r²SCAN gives SrP2O6 (space group P21/c) a heat capacity per unit mass at constant volume and 298 K of 0.590 J/(g K). r²SCAN gives orthorhombic CaZn2Ti2O7 (space group Imm2) a heat capacity per unit mass at constant volume and 298 K of 0.607 J/(g K). r²SCAN gives hexagonal BaIn(BO3)F2 (space group P63/m) a heat capacity per unit mass at constant volume and 298 K of 0.426 J/(g K). r²SCAN predicts that orthorhombic K2ZnSi2O6 (space group C2221) has a heat capacity per unit mass at constant volume and 298 K of 0.661 J/(g K). r²SCAN gives Ca3Al2N4 (space group C2/c) a heat capacity per unit mass at constant volume and 298 K of 0.728 J/(g K). r2SCAN+U gives triclinic YMnGeO5 (space group P-1) a heat capacity per unit mass at constant volume and 298 K of 0.502 J/(g K). r²SCAN gives LuRhO3 perovskite a heat capacity per unit mass at constant volume and 298 K of 0.295 J/(g K). r2SCAN+rVV10 predicts that monoclinic K3GaS3 (space group P21/c) has a heat capacity per unit mass at constant volume and 298 K of 0.578 J/(g K).